Simulation summary

Hf4BO3 [Pm-3m]
functional: DFT-PBEsol
near-Fermi-level density of states (DOS, window half-width ≈ 0.2 eV): 0.424 states/eV per atom
GH: 93.78 GPa
Hill-averaged Young's modulus: 245.9 GPa
elastic stiffness coefficient c11: 462.6 GPa
elastic stiffness coefficient c12: 93.97 GPa
elastic stiffness coefficient c44: 57.50 GPa

C6Cl4S4 [P21/c, #14], +1.2% uniaxial strain along [001]
functional: HSE06+D3(BJ)
electron band mass: 1.28 mₑ